Calculated properties

crystal, symmetry, theory, remark, net magnetic moment μ [μ_B/atom]
epsilon-NiIn, "P6/mmm, hexagonal", r²SCAN, -, 0.00
CoIr7Au, "P-3m1, trigonal", r²SCAN, -, 0.00
MgS2O7, P-1, r²SCAN, -, 0.00
MgGa2SiP4, "I-42m, tetragonal", r²SCAN, -, 0.00
Ca23HgSn4O32, "Cmmm, orthorhombic", r2SCANh, -, 0.00
tolbachite (cupric chloride), "C2/m, monoclinic", HSE06+D3, -, 0.00
LiMnCrO4, "P4122, tetragonal", r2SCANh, -, 0.00
ZnBeAlPN4, "I-4, tetragonal", r²SCAN, -, 0.00
RbCu2TaSe4, I-4m2, r2SCAN+rVV10, -, 0.00
Mn4Rh6O19, "P-1, triclinic", r²SCAN, the magnetic order is undecided, 0.28
MgCd3O4, "Cmmm, orthorhombic", r²SCAN, -, 0.00
WO2(SeO4), "P21/c, monoclinic", HSE06+D3, -, 0.00